Calculated properties

reaction Ru(EtCp)2* → Ru(cyclo[C(CHCH3)CHCHCHCH])(EtCp)* + H* on Ru(10-11) / rev-vdW-DF2 (remark: this method puts whole depositions too far uphill) / reaction energy for separately adsorbed reactants and products: -2.95 eV
the reaction MoO2Cl2* → MoO2Cl* + Cl* on Mo(110) / optB88-vdW//rev-vdW-DF2 (remark: this method puts whole depositions too far uphill) / reaction energy for separately adsorbed reactants and products: -0.40 eV
compacted SiO₂ glass, reaction Si-O + H2O → Si-OH + H-O of one molecule with one Si-O bond, for one 1.64 Å Si–O bond selected for low product energy, attacked Si coordinated by 4 O, leaving O by 2 Si, Si–O–Si angle 123° / r2SCAN on r2SCAN+rVV10 geometries (remark: the same calculation in r2SCAN+rVV10 missed its lab check on reaction energies; the glass is a bond-switching model) / reaction energy relative to the gas-phase molecule and the pristine glass (negative = exothermic): -0.69 eV